Si at the Σ5 (210)[001] symmetric tilt grain boundary in fcc Rh, Rh-site substitution, solute areal density 1.24 nm⁻² / r2SCAN / minimum Si-Rh distance: 2.29 angstrom / Bader-analysis charge state of the silicon solute (negative = electrons gained): 1.02 e / change in grain boundary normal expansion with respect to the clean boundary: -0.05 angstrom